Cs₃RbAuBr₃ [Amm2] by r²SCAN => E_form -1.65 eV/atom
Mg₃Sc₂O₆ [R3m] by r²SCAN+D3(BJ)-ATM (remark: doubtful: it includes the strain energy of another functional's geometry) => E_form -3.28 eV/atom
FeNiCu₂ [P4mm] by RPA@PBEsol (remark: doubtful: it includes the strain energy of another functional's geometry) => E_form 0.01 eV/atom
W₂VMo₃Cr₂ [I4mm] by HSE06 => E_form 0.22 eV/atom
YLuNi₂Sb₂ [P4̄m2], superlattice period 2 + 2 by SCAN (remark: doubtful: it includes the strain energy of another functional's geometry) => E_form -0.99 eV/atom
Rb2Ra2O3 [C2/m] by r²SCAN+D4 => E_form -1.92 eV/atom
SrCaO₂ [P4/mmm] by r²SCAN => E_form -3.08 eV/atom
CaTlInCl₄ [Cm] by r²SCAN => E_form -1.78 eV/atom